First-principles data

a free-standing (-111) film of 6 cation layers cut from monoclinic (P21/c) ZrO2, with 2 H2O taken up on each face, doped with 2 La for Zr and 1 O vacancy per 44 Å² cell, dopants in the second cation layer | r2SCAN+rVV10 (remark: not checked against measurements) | average effective coordination number of La 7.05 | average bond length d_avg at the La site 2.406 angstrom | mean La Bader charge 2.13 e | nearest-neighbor La–La distance 3.69 angstrom | nearest oxygen vacancy–lanthanum distance 3.48 angstrom | average change in host bond vectors far from the dopant sites 0.06 angstrom